Relaxed structures from a DFT study of these cases:
- Mg on Ga's site with added H near the interface of Al2O3 on Al0.25Ga0.75N(0001)
- Mg on Ga's site near the interface of Al2O3 on Al0.25Ga0.75N(0001)

They can include metastable forms and reference structures, such as a clean host or a free molecule. Learned potentials proposed many of the starting structures, and made any amorphous part.

A periodic cell (Al71Ga55H5MgN75O79), relaxed in r2SCAN:
286
Lattice="11.4785 0 0 -0.4415 11.47 0 -0.3357 -0.4538 23.5157" pbc="T T T"
N 3.486 0.89 0.011
N 5.573 3.182 0.033
N 8.718 2.403 0.142
N 2.525 4.002 0.118
N 10.943 4.798 0.108
N 7.84 5.497 0.06
N 0.796 10.092 0.055
N 0.351 1.688 0.186
N 4.705 6.292 0.194
N 6.916 8.597 0.182
N 3.942 9.331 0.246
N 6.529 0.17 0.303
N 1.73 7.084 0.271
N 10.035 7.847 0.324
N 9.107 10.925 0.326
Al 5.168 1.463 0.721
Ga 2.176 2.183 0.718
Ga 10.47 3.01 0.742
Ga 7.344 3.723 0.681
Ga 4.316 4.467 0.761
Ga 1.214 5.256 0.798
Ga 9.566 6.003 0.805
Ga 6.532 6.762 0.768
Al 3.481 7.575 0.836
Ga 0.35 8.355 0.846
Al 5.657 9.844 0.847
Ga 2.56 10.627 0.751
Ga 10.954 11.345 0.791
Al 8.274 0.726 0.867
Ga 8.662 9.094 0.896
N 8.227 0.693 2.745
N 5.164 1.399 2.665
N 2.147 2.172 2.693
N 10.508 2.972 2.697
N 7.391 3.731 2.68
N 4.308 4.491 2.72
N 1.233 5.305 2.749
N 6.512 6.794 2.72
N 3.392 7.561 2.723
N 5.646 9.903 2.731
N 2.544 10.674 2.711
N 10.946 11.379 2.732
N 9.606 6.016 2.76
N 0.388 8.309 2.787
N 8.715 9.095 2.818
Al 6.493 0.19 3.33
Al 3.436 0.936 3.329
Ga 0.36 1.703 3.345
Ga 8.727 2.482 3.347
Ga 5.633 3.198 3.315
Ga 2.541 3.978 3.338
Ga 4.743 6.283 3.344
Ga 3.856 9.367 3.336
Ga 10.946 4.748 3.375
Ga 7.825 5.505 3.352
Al 1.678 7.045 3.367
Ga 10.068 7.806 3.38
Ga 6.925 8.578 3.368
Ga 0.802 10.12 3.384
Ga 9.159 10.912 3.357
N 6.516 0.182 5.233
N 3.404 0.901 5.246
N 0.312 1.723 5.306
N 8.779 2.482 5.309
N 5.644 3.217 5.274
N 2.541 3.977 5.293
N 10.929 4.704 5.332
N 7.806 5.548 5.303
N 4.791 6.312 5.302
N 1.666 7.032 5.261
N 10.023 7.853 5.34
N 6.953 8.562 5.313
N 3.825 9.389 5.288
N 0.823 10.137 5.325
N 9.169 10.869 5.309
Al 8.692 9.125 5.793
Ga 11.39 -0.082 5.946
Ga 8.279 0.689 5.915
Ga 5.172 1.435 5.897
Ga 2.097 2.193 5.94
Al 10.504 2.957 5.941
Ga 7.413 3.74 5.918
Ga 4.317 4.506 5.885
Ga 1.221 5.258 5.948
Ga 9.604 6.02 5.928
Al 6.525 6.806 5.896
Ga 3.428 7.58 5.909
Ga 0.36 8.335 5.94
Ga 5.613 9.874 5.896
Al 2.545 10.639 5.919
H 8.86 8.156 7.718
N 8.598 9.143 7.71
N 5.168 1.45 7.849
N 4.274 4.49 7.83
N 9.61 5.955 7.846
N 6.55 6.807 7.791
N 0.493 8.346 7.849
N 5.546 9.899 7.847
N 2.58 10.631 7.82
N -0.053 -0.073 7.91
N 8.298 0.673 7.881
N 2.06 2.224 7.922
N 10.504 2.873 7.853
N 7.439 3.683 7.873
N 1.258 5.224 7.928
N 3.482 7.618 7.863
Ga 5.633 3.234 8.441
Ga 4.778 6.284 8.414
Ga 6.5 0.197 8.502
Ga 3.407 0.93 8.511
Al 0.338 1.672 8.54
Al 8.753 2.431 8.461
Al 2.575 3.967 8.48
Ga 10.902 4.687 8.498
Ga 7.863 5.51 8.476
Ga 1.74 7.054 8.501
Ga 6.841 8.627 8.458
Al 3.839 9.386 8.47
Ga 0.84 10.089 8.537
Ga 9.221 10.883 8.513
Mg 10.348 7.622 8.671
N 8.784 2.445 10.348
N 4.781 6.272 10.335
N 5.611 3.265 10.379
N 2.66 3.975 10.392
N 7.826 5.524 10.432
N 6.944 8.691 10.378
N 3.862 9.411 10.37
N 9.223 10.848 10.441
N 6.466 0.199 10.465
N 3.376 0.889 10.484
N 0.308 1.665 10.493
N 10.884 4.678 10.48
N 1.706 7.027 10.49
N 0.866 10.04 10.512
N 10.093 7.736 10.61
Ga 7.415 3.701 10.919
Ga 1.239 5.197 10.893
Ga 5.13 1.512 11.035
Al 10.465 2.916 11.048
Al 4.391 4.556 10.988
Ga 6.516 6.849 10.97
Ga 3.508 7.591 10.98
Ga 8.77 9.072 11.032
Al 5.6 9.903 11.001
Ga 8.289 0.663 11.065
Ga 2.088 2.225 11.067
Al 2.563 10.6 11.119
Ga -0.049 -0.2 11.189
Ga 9.551 5.994 11.223
Ga 0.365 8.257 11.212
H 8.34 0.644 12.597
O 4.755 4.761 12.748
O 1.166 4.995 12.727
O 6.607 7.342 12.732
O 5.344 9.898 12.738
O 7.346 3.347 12.754
O 3.882 7.468 12.785
O 4.738 2.024 12.855
O 10.411 2.972 12.876
O 9.043 8.983 12.872
O 2.599 10.787 12.916
O 1.873 2.427 12.988
O 8.987 6.086 13.048
O -0.243 10.718 12.998
O 0.267 7.887 13.113
Al 5.698 3.385 13.628
Al 8.16 7.639 13.579
Al 0.517 3.565 13.676
Al 5.328 8.28 13.706
Al 8.77 2.849 13.758
Al 3.997 6.019 13.809
Al 0.847 6.366 13.81
Al 4.174 10.725 13.836
Al 3.319 2.175 13.99
Al 10.573 9.19 13.974
Al 1.143 11.165 14.195
O 8.686 1.274 14.623
O -0.361 5.339 14.606
O 2.419 6.157 14.668
O 5.542 0.397 14.821
O 4.144 3.552 14.842
Al 9.335 5.694 14.823
O 6.963 8.551 14.774
O 5.11 6.761 14.926
O 4.245 9.296 14.871
O 3.091 0.704 15.006
O 9.606 7.596 15.007
O 0.433 0.815 15.051
O 6.683 2.911 15.093
O 9.029 3.939 15.073
O 0.758 9.674 15.145
O 9.484 10.192 15.15
Al 10.166 0.447 15.264
Al 7.042 1.083 15.44
O 0.877 3.355 15.409
O 7.527 5.844 15.55
Al 8.002 9.542 15.858
Al 6.511 7.227 16.026
Al 7.495 4.13 16.195
Al -0.105 4.739 16.339
Al 4.506 0.759 16.358
Al 2.362 6.355 16.433
O 7.261 11.01 16.417
Al 0.557 1.929 16.554
Al 4.349 3.869 16.588
Al 4.031 9.031 16.562
O 2.517 8.104 16.744
O 10.311 1.283 16.785
O 9.755 5.689 16.829
Al 0.995 9.123 16.786
O 0.744 6.145 16.88
Al 9.652 7.474 16.919
O 6.146 1.343 17.042
O 7.989 8.169 16.997
O 3.813 2.274 17.133
O 5.927 4.421 17.237
O 5.308 7.945 17.229
O 3.27 5.118 17.302
O 10.815 8.776 17.311
O 3.949 10.664 17.299
O -0.206 3.409 17.554
O 8.486 3.702 17.679
Al 7.156 0.295 17.939
O 1.51 1.323 17.993
Al 9.61 2.386 17.956
O 1.573 9.812 18.374
Al 9.077 5.248 18.563
O 8.483 1.111 18.656
Al 3.267 2.238 18.814
O 9.723 7.119 18.872
Al 5.064 7.582 18.951
Al 10.273 9.208 18.981
Al 1.517 -0.08 19.105
Al 5.886 4.546 19.059
O 5.895 10.708 19.092
O 2.1 3.592 19.212
Al 2.92 5.221 19.245
O 8.677 10.023 19.207
Al 4.079 10.573 19.217
O -0.635 10.922 19.184
Al 0.275 3.362 19.338
O 4.644 5.92 19.315
O 3.741 8.732 19.269
O 1.683 6.564 19.36
O 3.396 0.531 19.473
O 10.555 2.061 19.485
O 4.783 3.19 19.53
O 10.641 4.843 19.502
Al 1.944 8.368 19.528
Al 9.842 0.39 19.564
O 7.523 5.13 19.575
Al -0.183 6.576 19.696
Al 7.103 9.603 19.719
O 6.496 8.008 19.805
O 0.117 8.431 19.957
O 1.577 -0.341 21.021
O 6.703 1.988 21.214
O 0.538 3.522 21.22
O 3.032 5.04 21.173
O 3.979 10.533 21.191
O 9.285 0.526 21.289
O 2.044 8.588 21.346
O 3.396 2.205 21.427
Al 5.217 2.849 21.416
O 5.786 4.675 21.416
Al 3.176 0.379 21.548
O 8.924 3.766 21.465
Al 7.583 5.047 21.51
O 10.814 6.29 21.46
O 7.223 9.678 21.492
O 8.012 6.843 21.603
O 4.817 7.559 21.592
O 10.009 9.197 21.615
Al 0.467 9.518 21.623
Al 10.583 4.465 21.706
Al 8.324 2.037 21.761
Al 2.23 3.555 21.753
Al 4.46 5.812 21.841
Al 6.618 7.992 21.751
Al 3.666 8.923 21.899
Al 9.622 7.46 22.012
Al 8.736 10.394 22.023
H 0.012 1.217 22.68
H 6.218 -0.299 22.793
H 1.357 6.652 22.765

A periodic cell (Al71Ga55H5MgN75O79), relaxed in r2SCAN:
286
Lattice="11.4785 0 0 -0.4415 11.47 0 -0.3357 -0.4538 23.5157" pbc="T T T"
N 3.485 0.887 0.011
N 5.57 3.18 0.031
N 8.716 2.402 0.139
N 2.523 4.002 0.117
N 10.942 4.798 0.105
N 7.838 5.497 0.059
N 0.796 10.091 0.054
N 0.351 1.687 0.183
N 4.703 6.292 0.195
N 6.914 8.596 0.182
N 3.941 9.33 0.248
N 6.527 0.168 0.303
N 1.728 7.083 0.272
N 10.034 7.847 0.323
N 9.106 10.924 0.324
Al 5.166 1.461 0.72
Ga 2.175 2.181 0.716
Ga 10.469 3.009 0.737
Ga 7.342 3.721 0.677
Ga 4.315 4.466 0.76
Ga 1.213 5.256 0.796
Ga 9.565 6.001 0.803
Ga 6.531 6.763 0.768
Al 3.48 7.575 0.838
Ga 0.348 8.354 0.847
Al 5.656 9.842 0.848
Ga 2.559 10.625 0.753
Ga 10.954 11.344 0.789
Al 8.272 0.726 0.865
Ga 8.661 9.093 0.895
N 8.224 0.693 2.741
N 5.161 1.395 2.664
N 2.146 2.171 2.692
N 10.507 2.97 2.691
N 7.387 3.728 2.675
N 4.306 4.491 2.72
N 1.233 5.305 2.748
N 6.51 6.796 2.721
N 3.389 7.561 2.727
N 5.646 9.899 2.734
N 2.542 10.67 2.714
N 10.947 11.377 2.73
N 9.604 6.014 2.756
N 0.385 8.307 2.788
N 8.714 9.095 2.817
Al 6.492 0.189 3.329
Al 3.433 0.933 3.329
Ga 0.359 1.702 3.343
Ga 8.726 2.483 3.341
Ga 5.629 3.195 3.312
Ga 2.539 3.977 3.337
Ga 7.822 5.502 3.345
Ga 4.742 6.282 3.345
Ga 3.857 9.366 3.34
Ga 10.945 4.745 3.37
Al 1.674 7.044 3.369
Ga 10.063 7.802 3.378
Ga 6.928 8.578 3.372
Ga 0.799 10.117 3.388
Ga 9.158 10.913 3.353
N 6.514 0.18 5.232
N 3.398 0.895 5.247
N 0.31 1.722 5.302
N 8.777 2.486 5.301
N 5.637 3.211 5.271
N 2.539 3.976 5.291
N 10.929 4.7 5.323
N 7.798 5.542 5.292
N 4.79 6.312 5.304
N 1.66 7.033 5.265
N 10.014 7.845 5.338
N 6.958 8.56 5.325
N 3.83 9.387 5.295
N 0.818 10.13 5.332
N 9.166 10.87 5.3
Al 8.689 9.12 5.796
Ga 11.385 -0.079 5.947
Ga 8.277 0.696 5.907
Ga 5.167 1.429 5.895
Ga 2.094 2.192 5.938
Al 10.502 2.956 5.938
Ga 7.406 3.736 5.911
Ga 4.314 4.504 5.884
Ga 1.216 5.254 5.946
Ga 9.595 6.007 5.922
Al 6.527 6.8 5.893
Ga 3.423 7.578 5.91
Ga 0.348 8.326 5.943
Ga 5.62 9.871 5.903
Al 2.542 10.632 5.923
H 9.737 9.04 7.671
N 8.734 9.245 7.72
N 5.155 1.435 7.848
N 4.274 4.494 7.828
N 9.591 5.861 7.823
N 6.558 6.802 7.787
N 2.582 10.607 7.824
N -0.055 -0.061 7.914
N 8.264 0.739 7.871
N 2.064 2.226 7.92
N 10.503 2.859 7.85
N 7.413 3.681 7.865
N 1.253 5.223 7.925
N 3.456 7.619 7.864
N 0.384 8.331 7.868
N 5.62 9.862 7.858
Ga 5.619 3.223 8.439
Ga 4.772 6.293 8.41
Ga 6.966 8.585 8.449
Ga 6.499 0.194 8.501
Ga 3.397 0.918 8.511
Al 0.345 1.675 8.539
Al 8.741 2.464 8.46
Al 2.575 3.971 8.478
Ga 10.909 4.663 8.497
Ga 7.846 5.487 8.469
Ga 1.694 7.063 8.499
Al 3.871 9.375 8.467
Ga 0.822 10.075 8.541
Ga 9.182 11.005 8.528
Mg 10.184 7.536 8.653
N 8.782 2.457 10.348
N 4.785 6.276 10.33
N 5.607 3.263 10.377
N 2.66 3.979 10.39
N 7.824 5.522 10.427
N 6.973 8.691 10.366
N 3.873 9.41 10.366
N 6.466 0.2 10.463
N 3.373 0.887 10.482
N 0.311 1.672 10.492
N 10.885 4.678 10.481
N 1.704 7.029 10.485
N 0.863 10.038 10.512
N 9.219 10.879 10.456
N 10.081 7.728 10.604
Ga 7.408 3.705 10.922
Ga 1.239 5.2 10.892
Ga 5.126 1.51 11.034
Al 4.391 4.56 10.984
Ga 6.522 6.852 10.963
Ga 3.507 7.591 10.973
Ga 8.784 9.089 11.031
Al 5.614 9.899 10.987
Ga 8.279 0.68 11.079
Ga 2.09 2.229 11.066
Al 10.465 2.919 11.05
Al 2.565 10.595 11.115
Ga -0.044 -0.19 11.191
Ga 9.547 5.988 11.229
Ga 0.353 8.251 11.192
H 8.306 0.677 12.611
O 4.753 4.763 12.744
O 1.166 4.998 12.726
O 6.614 7.348 12.723
O 5.357 9.894 12.728
O 7.343 3.356 12.756
O 3.885 7.469 12.778
O 4.737 2.026 12.853
O 10.409 2.973 12.878
O 9.053 8.991 12.871
O 2.608 10.787 12.913
O 1.873 2.43 12.987
O 8.985 6.086 13.05
O -0.236 10.727 12.998
O 0.264 7.89 13.104
Al 5.697 3.388 13.628
Al 8.168 7.645 13.575
Al 0.516 3.569 13.676
Al 5.334 8.278 13.699
Al 8.767 2.849 13.759
Al 3.996 6.022 13.805
Al 0.845 6.371 13.806
Al 4.186 10.72 13.825
Al 3.319 2.177 13.989
Al 10.582 9.197 13.97
Al 1.149 11.17 14.196
O 8.688 1.275 14.626
O -0.362 5.34 14.604
O 2.418 6.162 14.664
O 5.542 0.396 14.816
O 4.145 3.554 14.841
Al 9.334 5.694 14.824
O 6.969 8.551 14.769
O 5.114 6.762 14.918
O 4.253 9.295 14.864
O 3.088 0.711 15.006
O 9.605 7.595 15.005
O 0.435 0.816 15.055
O 6.683 2.909 15.091
O 9.029 3.939 15.074
O 0.762 9.675 15.142
O 9.488 10.193 15.15
Al 10.169 0.448 15.266
Al 7.042 1.082 15.438
O 0.877 3.357 15.409
O 7.527 5.842 15.553
Al 8.006 9.541 15.856
Al 6.513 7.227 16.023
Al 7.494 4.128 16.195
Al -0.104 4.74 16.338
Al 4.504 0.758 16.353
Al 2.362 6.356 16.43
O 7.26 11.008 16.414
Al 0.558 1.931 16.554
Al 4.348 3.869 16.587
Al 4.034 9.031 16.555
O 2.519 8.105 16.739
O 10.313 1.282 16.788
O 9.755 5.69 16.829
Al 0.997 9.123 16.784
O 0.744 6.148 16.878
Al 9.653 7.474 16.917
O 6.144 1.341 17.039
O 7.99 8.17 16.996
O 3.812 2.274 17.131
O 5.926 4.419 17.236
O 5.309 7.944 17.224
O 3.269 5.119 17.299
O 10.816 8.776 17.309
O 3.948 10.663 17.294
O -0.206 3.411 17.554
O 8.485 3.702 17.679
Al 7.155 0.293 17.936
O 1.511 1.324 17.995
Al 9.609 2.386 17.955
O 1.574 9.812 18.372
Al 9.076 5.249 18.562
O 8.481 1.11 18.653
Al 3.264 2.237 18.811
O 9.724 7.121 18.872
Al 5.064 7.581 18.946
Al 10.273 9.207 18.979
Al 1.517 -0.081 19.104
Al 5.884 4.546 19.057
O 5.894 10.706 19.089
O 2.1 3.592 19.21
Al 2.919 5.221 19.244
O 8.676 10.022 19.206
Al 4.078 10.572 19.214
O -0.636 10.922 19.182
Al 0.274 3.362 19.337
O 4.643 5.92 19.312
O 3.741 8.731 19.267
O 1.682 6.564 19.359
O 3.397 0.529 19.471
O 10.553 2.061 19.484
O 4.781 3.19 19.529
O 10.639 4.843 19.502
Al 1.944 8.367 19.527
Al 9.841 0.39 19.561
O 7.522 5.13 19.574
Al -0.183 6.576 19.696
Al 7.102 9.602 19.717
O 6.495 8.007 19.803
O 0.118 8.432 19.957
O 1.576 -0.343 21.02
O 6.702 1.988 21.211
O 0.537 3.522 21.219
O 3.031 5.039 21.172
O 3.978 10.532 21.191
O 9.284 0.525 21.287
O 2.044 8.587 21.346
O 3.394 2.204 21.427
Al 5.215 2.849 21.414
O 5.784 4.675 21.416
Al 3.176 0.377 21.547
O 8.922 3.766 21.463
Al 7.581 5.047 21.508
O 10.814 6.29 21.459
O 7.222 9.677 21.49
O 8.011 6.843 21.603
O 4.816 7.558 21.593
O 10.009 9.197 21.614
Al 0.467 9.516 21.622
Al 10.582 4.465 21.703
Al 6.617 7.992 21.75
Al 8.322 2.036 21.758
Al 2.229 3.554 21.751
Al 4.458 5.811 21.842
Al 3.665 8.922 21.9
Al 9.621 7.46 22.011
Al 8.735 10.394 22.021
H 0.013 1.214 22.676
H 6.215 -0.303 22.792
H 1.357 6.653 22.766

A periodic cell (Al71Ga55H5MgN75O79), relaxed in r2SCAN:
286
Lattice="11.4785 0 0 -0.4415 11.47 0 -0.3357 -0.4538 23.5157" pbc="T T T"
N 3.484 0.888 0.01
N 5.569 3.182 0.03
N 8.713 2.404 0.137
N 2.523 4.004 0.116
N 10.941 4.802 0.105
N 7.838 5.5 0.06
N 0.794 10.094 0.058
N 0.348 1.688 0.186
N 4.703 6.294 0.196
N 6.913 8.596 0.179
N 6.524 0.167 0.303
N 1.727 7.086 0.275
N 10.036 7.848 0.32
N 3.94 9.331 0.251
N 9.104 10.925 0.325
Al 5.165 1.463 0.719
Ga 2.175 2.183 0.711
Ga 10.464 3.014 0.732
Ga 7.341 3.724 0.678
Ga 4.315 4.469 0.761
Ga 1.212 5.258 0.797
Ga 9.564 6.006 0.806
Ga 6.531 6.765 0.772
Al 3.479 7.576 0.841
Ga 2.558 10.626 0.754
Ga 10.949 11.344 0.795
Al 8.27 0.727 0.863
Ga 0.346 8.356 0.851
Ga 8.659 9.09 0.89
Al 5.657 9.84 0.853
N 8.218 0.696 2.739
N 5.156 1.399 2.664
N 2.146 2.174 2.687
N 10.499 2.98 2.684
N 7.385 3.732 2.675
N 4.306 4.494 2.72
N 1.231 5.308 2.75
N 6.511 6.8 2.724
N 3.389 7.562 2.728
N 5.649 9.897 2.738
N 2.542 10.672 2.718
N 10.936 11.38 2.74
N 9.603 6.023 2.759
N 0.385 8.312 2.794
N 8.714 9.088 2.804
Al 6.486 0.19 3.327
Al 3.432 0.936 3.328
Ga 0.354 1.718 3.32
Ga 8.722 2.484 3.34
Ga 5.629 3.198 3.313
Ga 2.54 3.981 3.335
Ga 7.823 5.507 3.35
Ga 4.745 6.285 3.347
Ga 3.86 9.365 3.342
Ga 10.94 4.753 3.37
Al 1.675 7.047 3.371
Ga 10.06 7.812 3.394
Ga 6.939 8.579 3.392
Ga 0.798 10.121 3.385
Ga 9.134 10.897 3.351
N 6.5 0.184 5.228
N 3.393 0.896 5.251
N 0.305 1.753 5.277
N 8.774 2.487 5.301
N 5.637 3.215 5.272
N 2.54 3.975 5.29
N 10.926 4.708 5.322
N 7.803 5.548 5.295
N 4.791 6.313 5.305
N 1.665 7.037 5.268
N 6.974 8.561 5.336
N 3.828 9.387 5.298
N 0.807 10.153 5.343
N 9.132 10.856 5.294
N 10.034 7.851 5.35
Ga 11.338 -0.04 5.83
Ga 8.259 0.697 5.906
Ga 5.163 1.435 5.896
Ga 2.089 2.192 5.932
Al 10.492 2.972 5.938
Ga 7.407 3.744 5.913
Ga 4.315 4.506 5.885
Ga 1.214 5.253 5.937
Ga 9.599 6.02 5.934
Al 6.53 6.807 5.903
Ga 3.429 7.576 5.914
Ga 0.357 8.339 5.941
Al 8.714 9.106 5.925
Ga 5.632 9.869 5.901
Al 2.543 10.633 5.915
N 11.246 0.034 7.81
N 5.139 1.452 7.849
N 4.267 4.487 7.829
N 9.608 5.93 7.838
N 6.545 6.804 7.791
N 8.698 9.177 7.785
N 2.638 10.605 7.832
N 8.221 0.755 7.867
N 2.05 2.203 7.92
N 10.498 2.875 7.851
N 7.421 3.698 7.866
N 1.254 5.194 7.916
N 3.462 7.609 7.873
N 0.454 8.319 7.873
N 5.608 9.883 7.851
H -0.345 10.546 7.91
Ga 5.628 3.234 8.439
Ga 4.784 6.283 8.413
Ga 6.987 8.616 8.428
Ga 6.473 0.205 8.499
Ga 3.402 0.93 8.529
Al 0.328 1.698 8.548
Al 8.736 2.466 8.459
Al 2.575 3.951 8.476
Ga 10.891 4.708 8.501
Ga 7.861 5.517 8.461
Ga 1.708 6.988 8.502
Mg 10.055 7.798 8.495
Al 3.942 9.35 8.468
Ga 9.036 10.905 8.499
Ga 1.192 9.795 8.725
N 8.78 2.457 10.348
N 4.782 6.267 10.334
N 5.61 3.261 10.378
N 2.66 3.963 10.389
N 7.823 5.525 10.42
N 6.955 8.688 10.372
N 3.87 9.402 10.371
N 9.218 10.874 10.438
N 6.463 0.198 10.467
N 3.376 0.878 10.498
N 0.31 1.656 10.487
N 10.887 4.672 10.481
N 1.709 7.01 10.488
N 10.083 7.737 10.534
N 0.902 10.011 10.572
Ga 7.412 3.712 10.92
Ga 1.238 5.18 10.896
Ga 5.135 1.514 11.044
Al 10.461 2.916 11.047
Al 4.391 4.553 10.986
Ga 6.522 6.855 10.956
Ga 3.51 7.576 10.981
Ga 8.778 9.077 11.009
Al 5.623 9.893 10.992
Ga 8.284 0.679 11.073
Ga 2.089 2.219 11.076
Ga -0.058 -0.2 11.181
Ga 9.551 6.007 11.183
Ga 0.328 8.197 11.2
Al 2.603 10.599 11.17
H 8.314 0.673 12.605
O 4.75 4.758 12.745
O 1.173 4.985 12.73
O 6.612 7.332 12.726
O 5.357 9.888 12.732
O 7.341 3.353 12.755
O 3.883 7.465 12.786
O 4.734 2.027 12.86
O 10.411 2.961 12.875
O 9.063 8.981 12.854
O 2.624 10.79 12.949
O 1.869 2.418 12.99
O 9.001 6.09 13.029
O -0.225 10.722 12.984
O 0.263 7.874 13.104
Al 5.696 3.389 13.63
Al 8.171 7.639 13.56
Al 0.511 3.561 13.679
Al 5.339 8.265 13.702
Al 8.766 2.845 13.753
Al 3.996 6.013 13.811
Al 0.847 6.358 13.809
Al 4.206 10.709 13.842
Al 3.316 2.18 14
Al 10.58 9.192 13.965
Al 1.146 11.175 14.206
O 8.681 1.274 14.627
O -0.362 5.327 14.601
O 2.418 6.158 14.667
O 5.535 0.4 14.824
O 4.142 3.562 14.845
Al 9.335 5.691 14.806
O 6.972 8.546 14.763
O 5.115 6.753 14.922
O 4.266 9.286 14.874
O 3.073 0.727 15.03
O 9.612 7.593 14.999
O 0.422 0.815 15.05
O 6.678 2.91 15.095
O 9.028 3.937 15.066
O 0.758 9.674 15.139
O 9.483 10.192 15.138
Al 10.158 0.447 15.268
Al 7.038 1.086 15.444
O 0.878 3.352 15.41
O 7.531 5.841 15.542
Al 8.004 9.539 15.851
Al 6.517 7.224 16.021
Al 7.496 4.131 16.192
Al -0.108 4.738 16.339
Al 4.497 0.763 16.363
Al 2.36 6.357 16.433
O 7.26 11.007 16.413
Al 0.556 1.927 16.555
Al 4.349 3.875 16.591
Al 4.036 9.029 16.565
O 2.518 8.106 16.738
O 10.309 1.279 16.79
O 9.754 5.686 16.826
Al 0.996 9.123 16.782
O 0.74 6.15 16.872
Al 9.656 7.471 16.91
O 6.143 1.34 17.044
O 7.992 8.166 16.989
O 3.815 2.282 17.14
O 5.928 4.426 17.237
O 5.313 7.941 17.227
O 3.268 5.122 17.303
O 10.814 8.777 17.305
O 3.947 10.663 17.298
O -0.207 3.409 17.554
O 8.485 3.701 17.677
Al 7.156 0.29 17.938
O 1.509 1.322 17.993
Al 9.607 2.385 17.957
O 1.572 9.812 18.371
Al 9.076 5.249 18.56
O 8.48 1.109 18.655
Al 3.269 2.241 18.82
O 9.725 7.121 18.868
Al 5.065 7.58 18.949
Al 10.271 9.206 18.977
Al 1.516 -0.08 19.104
Al 5.887 4.548 19.059
O 5.894 10.704 19.09
O 2.1 3.593 19.213
Al 2.92 5.223 19.246
O 8.675 10.021 19.202
Al 4.078 10.572 19.217
O -0.637 10.921 19.182
Al 0.274 3.362 19.338
O 4.644 5.92 19.315
O 3.741 8.731 19.263
O 1.682 6.565 19.357
O 3.397 0.531 19.472
O 10.553 2.06 19.485
O 4.784 3.194 19.533
O 10.64 4.843 19.5
Al 1.943 8.368 19.528
Al 9.841 0.389 19.562
O 7.524 5.13 19.575
Al -0.183 6.577 19.694
Al 7.103 9.601 19.719
O 6.496 8.007 19.805
O 0.117 8.432 19.955
O 1.576 -0.342 21.019
O 6.7 1.988 21.21
O 0.536 3.522 21.219
O 3.031 5.042 21.174
O 3.977 10.531 21.191
O 9.283 0.525 21.287
O 2.043 8.588 21.347
O 3.393 2.205 21.425
Al 5.216 2.851 21.417
O 5.785 4.678 21.418
Al 3.175 0.378 21.546
O 8.922 3.767 21.463
Al 7.582 5.049 21.511
O 10.815 6.291 21.457
O 7.223 9.677 21.491
O 8.013 6.845 21.602
O 4.814 7.56 21.592
O 10.01 9.199 21.614
Al 0.465 9.518 21.624
Al 10.582 4.467 21.703
Al 8.321 2.037 21.757
Al 2.228 3.557 21.751
Al 4.459 5.813 21.844
Al 6.617 7.992 21.751
Al 3.664 8.923 21.903
Al 9.623 7.46 22.01
Al 8.735 10.395 22.022
H 0.009 1.211 22.68
H 6.211 -0.306 22.793
H 1.355 6.656 22.769
